Computed values

At the GGA-PBE level, antifluorite disodium telluride (-2.4% biaxial strain in the (001) plane, other dimensions held) shows a CBM effective mass of 0.22 m₀.

At the LAK level, KYTe2 (#166) (on the lattice of KLaTe2) shows a CBM effective mass of 0.63 m₀.

According to GGA-PBE, HgF2 (Fm-3m) (at 3 GPa) has a CBM effective mass of 0.28 m₀.

According to r²SCAN, wurtzite BeSe (P63mc) has a CBM effective mass of 0.39 m₀.

According to PW91, zinc-blende ZnS (#216) (at 1.5 GPa) has a CBM effective mass of 0.18 m₀. Experiment gives ZnS (zincblende, F-43m) at ambient pressure an electron mass of 0.34 m_e (average mass at zone centre).

At the MS2 level, AlBN2 (#160) shows a CBM effective mass of 0.41 m₀.

At the GGA-PBEsol level, MgZn2S3 (I-4m2) shows a CBM effective mass of 0.19 m₀.

According to SCAN, ordered Ge0.25Si0.75 (#156) (-0.5% uniaxial strain along [0001]) has a CBM effective mass of 0.28 m₀.